Computed values

A neutral Fe vacancy (V(Fe)) (12-fold site) in cubic Fe7 Ga1 N2 [Fm-3m] (simulation box of 40 atoms) was studied in HSE06, where its maximum spin magnetic moment on a single atom equals 3.141 Bohr magnetons.
monoclinic O5 Se1 Ti1 Zr1 [Pm] was studied in HSE06+D3(BJ), where its maximum spin magnetic moment on a single atom equals 0.001 Bohr magnetons.
Within HSE06, a Pd-on-Ni substitution (Pd(Ni)) in wolframite-type nickel(II) molybdate [P2/c] (site fraction 1/4) is found to have a maximum spin magnetic moment on a single atom of 1.719 Bohr magnetons.
monoclinic Mn2 O8 Sn3 [C2/m] was studied in HSE06, where its maximum spin magnetic moment on a single atom equals 4.357 Bohr magnetons.